We ran HSE06-D3(BJ)//r²SCAN+rVV10 on the etch step (*N)2GeF2 + HF(g) + H2O(g) → (*N)GeF3···*NH + H2O(g) (HF adding across the Ge-N back bond, with H2O as the proton's relay; once the site has reacted with 1 HF; Ge in place of the reacting Si atom; the site also has a dative bond to *NH2) on (0001)-oriented β-Si3N4 covered by NH2 and NH species at respective areal densities of 6.0 and 6.0 per nm² (simulation box with 1.50 nm² in-plane area) (remark: r2SCAN+rVV10 missed its lab check on barriers) and found that its ΔE‡ measured from the separated reactants is -0.32 eV and its transition-state energy relative to the adsorbed products is 0.64 eV.
When the reaction AsH3(g) → AsH2* + H* (dissociative adsorption; AsH2 goes to the Ge atom and H to the Sn atom) at neighbouring atoms of two dimers in one row (bare Ge and bare Sn) on clean Ge(001)-2×1 (2.56 nm² cell) is calculated with r²SCAN+rVV10 (remark: this method missed its lab check on barriers), the apparent barrier referenced to separated reactants is -0.23 eV and the reverse activation energy is 0.89 eV.
We ran ωB97M-V//r²SCAN+rVV10 on the reaction O-[C4H12NSi]* + Ti(NMe2)4 → O-Ti(NMe2)3* + [C4H12NSi]NMe2 (Ti(NMe2)4 = tetrakis(dimethylamido)titanium) at a full inhibitor layer of bis(dimethylamino)dimethylsilane (bound by SiMe2(NMe2)2 + H* → SiC4H12N* + C2H7N; 2.1 per nm²) on amorphous SiO2 with 4.1 OH per nm² (1.45 nm² cell) (remark: not checked against measurements; an unconfirmed saddle; one patch of a glass that a learned potential made; the slab has a lower form) and found that its transition-state energy referenced to the reactants at infinite separation is 1.33 eV and its activation energy from the adsorbed state is 2.12 eV.
We ran r²SCAN+rVV10 on the reaction Hf(NMe2)4 → C8H23HfN4* + H* (by C-H scission; Hf(NMe2)4 = tetrakis(dimethylamido)hafnium) at a full inhibitor layer of diethyl sulfide (bound by Et2S → C2H5S* + C2H5*; 2.7 per nm²) on pristine W(110) (1.48 nm² of surface per supercell) (remark: not checked against measurements; the inhibitors move aside, over an unknown barrier) and found that its transition-state energy referenced to the reactants at infinite separation is 0.68 eV, its activation energy from the adsorbed state is 1.44 eV, its transition-state energy difference between the inhibited and uninhibited surfaces (inhibited − uninhibited, each at its best site) is 4.30 eV and its ΔE, separated reactants → adsorbed products is -0.16 eV.
When the reaction Mo(CO)6 → Mo(CO)5* + CO* on bare Pt(111) (1.07 nm² cell) is calculated with optB88-vdW//r²SCAN+rVV10 (remark: r2SCAN+rVV10 missed its lab check on barriers; its electronic state is in doubt), the transition-state energy referenced to the reactants at infinite separation is -2.05 eV.
We ran r²SCAN on r²SCAN+rVV10 geometries on the reaction B-N + H2O → B-OH + H-N of one molecule with one B-N bond in amorphous SiBCN with 8% H (modelled as Si28B24N54C8H10) (at one 1.43 Å bond picked as typical, with the attacked B bonded to 3 N, and the leaving N to 3 B at angles of 111° and 123° to the bond) (remark: barely checked against measurements; the glass is a bond-switching model; this glass's gap and easiest reactions may be those of defects; probably about 0.2 eV too low, to judge by coupled cluster on molecules; the attacked bond doesn't fully break) and found that its transition-state energy relative to the gas-phase molecule and pristine glass is 1.14 eV and its barrier to reaction from the molecule's energetically most favourable state beside the bond is 1.63 eV.
When the reaction Ru(tmm)(CO)3 → C7H5O3Ru* + H* (by C-H scission; Ru(tmm)(CO)3 = tricarbonyl(trimethylenemethane)ruthenium) at a full inhibitor layer of acetylacetone (enol) (bound by Hacac → C5H7O2* + ½ H2; 2.5 per nm²) on pristine Ru(0001) (1.57 nm² of surface per supercell) is calculated with rev-vdW-DF2//r²SCAN+rVV10 (remark: not checked against measurements), the transition-state energy referenced to the reactants at infinite separation is 1.42 eV, the activation energy from the adsorbed state is 1.89 eV, the transition-state energy difference between the inhibited and uninhibited surfaces (inhibited − uninhibited, each at its best site) is 4.45 eV and the ΔE, separated reactants → adsorbed products is 0.62 eV.
We ran HSE06-D3(BJ)//r²SCAN+rVV10 on the reaction C6H11O* + H2O → C6H12O + OH* at a full inhibitor layer of 3-hexyne (bound by hexyne + H* → C6H11*; 2.8 per nm²) on OH-covered Cu2O(100) (5.6 bridging OH per nm²), a model for native Cu oxide (1.43 nm² of surface per supercell) (remark: r2SCAN+rVV10 missed its lab check on layers' densities and losses; the reference surface relaxed to a lower form) and found that its transition-state energy referenced to the reactants at infinite separation is 0.43 eV, its ΔE, separated reactants → adsorbed products is 0.30 eV, its E(separated products) − E(separated reactants) is 0.36 eV and its energy required to desorb the gaseous product is 0.06 eV.
When the reaction MoO2Cl2 → MoO2Cl2* (between the inhibitors) at a full inhibitor layer of pivalic acid (bound by tBuCOOH → C5H9O* + O* + ½ H2; 2.6 per nm²) on pristine Mo(110) (1.54 nm² of surface per supercell) is calculated with r²SCAN+rVV10 (remark: not checked against measurements; the inhibitors move aside, over an unknown barrier; the top may be a constrained point on the way into the layer), the transition-state energy referenced to the reactants at infinite separation is -0.19 eV and the activation energy from the adsorbed state is 0.29 eV.
We ran RPBE//r²SCAN+rVV10 on the ligand transfer O* + NbF5 → O-NbF4* + F*, which hands F to a top Hf atom (originally bonded to 5 O) on clean surface of amorphous HfO2 (periodic surface cell, 1.19 nm² in area) (remark: not checked against measurements; a higher saddle may lie on the way; one patch of a glass that a learned potential made) and found that its energy of the TS referenced to the separated reactants is -1.06 eV and its reverse activation energy is 0.39 eV.
When the reaction MoCl5 → MoCl4* + Cl* at a full inhibitor layer of butylphosphonic acid (bound by BuPO3H2 → PC4H10O3* + ½ H2; 5.6 per nm²) on pristine TiN(100) (1.78 nm² of surface per supercell) is calculated with rev-vdW-DF2//r²SCAN+rVV10 (remark: not checked against measurements; a surface atom is drawn up, over an unknown barrier; from a constrained structure, not a true saddle), the transition-state energy referenced to the reactants at infinite separation is 5.32 eV and the transition-state energy difference between the inhibited and uninhibited surfaces (inhibited − uninhibited, each at its best site) is 10.15 eV.
When the reaction Si-O + H2 → Si-H + H-O of one molecule with one Si-O bond in a-HfSiO4 (at a typical Si–O–Si linkage of 136°, breaking bond 1.61 Å, target Si bonded to 4 O, leaving O to 2 Si) is calculated with PBE0-D3(BJ) on r²SCAN+rVV10 geometries (remark: barely checked against measurements; a learned potential made the glass; probably about 0.2 eV too low, to judge by coupled cluster on molecules; the search is unsure in glasses with a metal; the highest of 2 saddles; the attacked bond doesn't fully break; a higher saddle may lie on the way), the transition-state energy relative to the gas-phase molecule and pristine glass is 2.55 eV and the barrier to reaction from the molecule's energetically most favourable state beside the bond is 2.63 eV.
When the reaction Se-Se + HF → Se-F + H-Se of one molecule with one Se-Se bond in amorphous GeSe2 (at one 2.41 Å bond picked for a low transition state and for a low product, with the attacked Se bonded to 1 Ge and 1 Se, and the leaving Se to 1 Ge and 1 Se at an angle of 86° to the bond) is calculated with PBE0-D3(BJ) on r²SCAN+rVV10 geometries (remark: barely checked against measurements; a learned potential made the glass; probably about 0.2 eV too low, to judge by coupled cluster on molecules), the transition-state energy relative to the gas-phase molecule and pristine glass is 1.11 eV and the barrier to reaction from the molecule's energetically most favourable state beside the bond is 1.60 eV.
We ran optB88-vdW//r²SCAN+rVV10 on the reaction [C2H5O]* + HfCl4 → Cl* + [C2H5O]HfCl3 at a full inhibitor layer of ethanol (bound by EtOH → C2H5O* + ½ H2; 5.4 per nm²), less one molecule per cell, on pristine Co(0001) (1.47 nm² of surface per supercell) (remark: not checked against measurements; the reference layer relaxed to a lower form; the top may be a constrained point on the way into the layer) and found that its transition-state energy referenced to the reactants at infinite separation is -0.08 eV.
We ran r²SCAN+rVV10 on the reaction MoCl5 → MoCl4* + Cl* at a full inhibitor layer of 3-hexyne (bound by hexyne → C6H9* + ½ H2; 2.7 per nm²) on pristine Cu(111) (1.48 nm² of surface per supercell) (remark: not checked against measurements; from a constrained structure, not a true saddle; the inhibitors move aside, over an unknown barrier) and found that its transition-state energy referenced to the reactants at infinite separation is -2.14 eV and its transition-state energy difference between the inhibited and uninhibited surfaces (inhibited − uninhibited, each at its best site) is 1.43 eV.
We ran r²SCAN+rVV10 on the reaction O-H* + Ru(tmm)(CO)3 → O-Ru(CO)3(tmm·H)* (Ru(tmm)(CO)3 = tricarbonyl(trimethylenemethane)ruthenium) at a full inhibitor layer of butylphosphonic acid (bound by BuPO3H2 + OH* → PC4H10O3* + H2O; 4.5 per nm²), less one molecule per cell, on hydroxylated m-ZrO2(-111) surface (4.5 bridging OH/nm²) (1.33 nm² of surface per supercell) (remark: not checked against measurements; a higher saddle may lie on the way; from a constrained structure, not a true saddle; the reference layer relaxed to a lower form; the true top may be higher) and found that its transition-state energy referenced to the reactants at infinite separation is 2.55 eV, its activation energy from the adsorbed state is 3.14 eV and its transition-state energy difference between the inhibited and uninhibited surfaces (inhibited − uninhibited, each at its best site) is 2.32 eV.
When the reaction Zr-O + H2O → Zr-OH + H-O of one molecule with one Zr-O bond in amorphous ZrSiO4 (at one 2.23 Å bond picked as typical, with the attacked Zr bonded to 7 O, and the leaving O to 4 Zr at angles of 97°, 109° and 140° to the bond) is calculated with rev-vdW-DF2 on r²SCAN+rVV10 geometries (remark: barely checked against measurements; a learned potential made the glass; other bonds change too; probably about 0.2 eV too low, to judge by coupled cluster on molecules; the search is unsure in glasses with a metal; the attacked bond doesn't fully break), the transition-state energy relative to the gas-phase molecule and pristine glass is 1.12 eV.
We ran RPBE//r²SCAN+rVV10 on the etch step (*Si)2SiCl2 + Cl(g) → (*Si)SiCl3 + *Si• (Cl• breaking the Si-Si back bond; once the site has reacted with 1 Cl2) on Si(100) 2×1 with both atoms of every dimer bearing one Cl (periodic surface cell, 1.18 nm² in area) (remark: r2SCAN+rVV10 missed its lab check on barriers; includes the strain of a crowded layer; semilocal DFT tends to lower or remove radicals' barriers; the path was followed in a higher electronic state; the saddle may be that of another motion; without the halogen atom's spin-orbit coupling) and found that its energy of the TS referenced to the separated reactants is 0.13 eV.
We ran r²SCAN+rVV10 on the reaction Si-F + NH3 → Si-NH2 + HF of one molecule with one Si-F bond in FSG (SiOF) with 7 at.% F (modeled as Si36F8O68) (single 1.58 Å bond chosen as typical, d(Si–F) = 1.58 Å and d(Si–O) = 1.60, 1.61, 1.61 Å at the attacked Si, leaving F coordinated to 1 Si) (remark: barely checked against measurements; the glass is a bond-switching model; probably about 0.2 eV too low, to judge by coupled cluster on molecules) and found that its transition-state energy relative to the gas-phase molecule and pristine glass is 0.84 eV and its barrier to reaction from the molecule's energetically most favourable state beside the bond is 1.24 eV.
We ran HSE06-D3(BJ)//r²SCAN+rVV10 on the reaction O-H* + HfI4 → O-HfI3* + HI on amorphous Ta2O5 with 4.7 OH per nm² (1.27 nm² cell) (remark: r2SCAN+rVV10 missed its lab check on barriers; one patch of a glass that a learned potential made; the slab has a lower form) and found that its transition-state energy referenced to the reactants at infinite separation is -2.27 eV.
We ran rev-vdW-DF2 on r²SCAN+rVV10 geometries on the reaction Si-H + HF → Si-F + H2 of one molecule with one Si-H bond in hydrogenated amorphous SiCN with 39 atomic percent hydrogen (simulated as Si36N22C28H54) (one site selected for low TS energy, d(Si–H) = 1.5 Å, attacked Si with 1 H, 2 N and 1 C neighbors, leaving H with 1 Si) (remark: barely checked against measurements; the glass is a bond-switching model; probably about 0.2 eV too low, to judge by coupled cluster on molecules; the highest of 2 saddles) and found that its transition-state energy relative to the gas-phase molecule and pristine glass is 0.48 eV and its barrier to reaction from the molecule's energetically most favourable state beside the bond is 0.80 eV.
We ran r²SCAN+rVV10 on the reaction [C6H5N]H* + Hf(NMe2)4 → [C6H5N]Hf(NMe2)3* + HNMe2 (Hf(NMe2)4 = tetrakis(dimethylamido)hafnium) at a full inhibitor layer of aniline (bound by aniline → C6H6N* + H*; 4.5 per nm²), less one molecule per cell, on clean (001) surface of C54-TiSi2 (1.57 nm² of surface per supercell) (remark: not checked against measurements; other bonds change too; the slab has a lower form) and found that its transition-state energy referenced to the reactants at infinite separation is 0.64 eV, its ΔE, separated reactants → adsorbed products is 0.53 eV and its E(separated products) − E(separated reactants) is 0.81 eV.
When the reaction O-H* + MoO2Cl2 → O-MoO2Cl* + HCl at a full inhibitor layer of bis(dimethylamino)dimethylsilane (bound by SiMe2(NMe2)2 + H* → SiC4H12N* + C2H7N; 2.0 per nm²) on OH-terminated amorphous TiO2 (4.1 OH nm⁻²) (1.46 nm² of surface per supercell) is calculated with r²SCAN+rVV10 (remark: not checked against measurements; one patch of a glass that a learned potential made), the transition-state energy referenced to the reactants at infinite separation is 0.02 eV, the activation energy from the adsorbed state is 1.22 eV, the transition-state energy difference between the inhibited and uninhibited surfaces (inhibited − uninhibited, each at its best site) is 0.89 eV, the ΔE, separated reactants → adsorbed products is -0.43 eV and the E(separated products) − E(separated reactants) is -0.11 eV.
We ran HSE06-D3(BJ)//r²SCAN+rVV10 on the reaction [C4H9O3P]H* + Ru(EtCp)2 → [C4H9O3P]Ru(EtCp)* + EtCpH (Ru(EtCp)2 = bis(ethylcyclopentadienyl)ruthenium) at a full inhibitor layer of butylphosphonic acid (bound by BuPO3H2 + OH* → PC4H10O3* + H2O; 5.4 per nm²) on OH-terminated amorphous Al2O3 (7.2 OH nm⁻²) (1.11 nm² of surface per supercell) (remark: not checked against measurements; an unconfirmed saddle; one patch of a glass that a learned potential made; the reference layer relaxed to a lower form; the slab has a lower form) and found that its transition-state energy referenced to the reactants at infinite separation is 3.31 eV and its activation energy from the adsorbed state is 4.05 eV.
We ran rev-vdW-DF2//r²SCAN+rVV10 on the reaction O-[C6H11]* + MoO2Cl2 → O-MoO2Cl* + [C6H11]Cl at a full inhibitor layer of 3-hexyne (bound by hexyne + H* → C6H11*; 2.7 per nm²), less one molecule per cell, on a-MoO3 surface (4.1 OH nm⁻²) representing the native oxide of molybdenum (1.46 nm² of surface per supercell) (remark: not checked against measurements; an unconfirmed saddle; one patch of a glass that a learned potential made) and found that its transition-state energy referenced to the reactants at infinite separation is 1.49 eV and its activation energy from the adsorbed state is 2.05 eV.
When the reaction PH3(g) → PH2* + H* (dissociative adsorption) at the two atoms of one dimer (bare Si and bare Si) on clean Si(001)-(2×1) with a single substitutional P in the top layer, at the nearest equivalent site not directly bonded to the reaction site (slab model with a 2.36 nm² lateral cell) is calculated with r²SCAN+rVV10 (remark: this method missed its lab check on barriers), the apparent barrier referenced to separated reactants is -0.55 eV and the reverse activation energy is 1.88 eV.
We ran r²SCAN+rVV10 on the reaction Si-O + NH3 → Si-NH2 + H-O of one molecule with one Si-O bond in amorphous SiOₓ with x = 1.75 (modelled as Si40O70) (at one 1.63 Å bond picked for a low product, with the attacked Si bonded to 4 O, and the leaving O to 2 Si at an angle of 139° to the bond) (remark: barely checked against measurements; the glass is a bond-switching model; probably about 0.2 eV too low, to judge by coupled cluster on molecules) and found that its transition-state energy relative to the gas-phase molecule and pristine glass is 0.55 eV and its barrier to reaction from the molecule's energetically most favourable state beside the bond is 0.97 eV.